hexagonal InSH (P-6m2) | r2SCAN | volume per atom: 14.5 Å3/atom
monoclinic Cu2ScInW4O16 (C2) | r2SCAN | volume per atom: 11.5 Å3/atom